First-principles data

r²SCAN predicts that the (110) MoReS2Te2 surface (Imm2, #44) (thickness t = 5.0 Å) has a surface energy of 0.51 J/m2. r2SCAN+SOC gives the (001) Zr2N surface (I41/amd, #141) (thickness t = 7.1 Å) a surface energy of 1.80 J/m2. PET-OMat-S (machine-learned potential) gives the (101) surface of Ta4Pt5Zn (P4/mmm) (11.1 Å film) a surface energy of 2.29 J/m2. r²SCAN predicts that the (11-20) calcium hafnate surface (R-3, #148) (thickness t = 5.5 Å) has a surface energy of 1.32 J/m2. r2SCAN+SOC gives the (010) La3Al3Si surface (Imm2, #44) (thickness t = 4.4 Å) (remark: doubtful: it includes the strain energy of another functional's geometry) a surface energy of 1.13 J/m2. r²SCAN gives the (010) Ir5RhAl6 surface (Cmmm, #65) (thickness t = 19.0 Å) a surface energy of 1.93 J/m2. r2SCAN+SOC predicts that the (100) Mg2Pd5Al surface (Pbam, #55) (thickness t = 13.5 Å) (remark: doubtful: it includes the strain energy of another functional's geometry) has a surface energy of 1.64 J/m2. GGA-PBEsol gives the (010) surface of Hf2Co4Ga3 (C2/m) (8.6 Å film) a surface energy of 1.75 J/m2.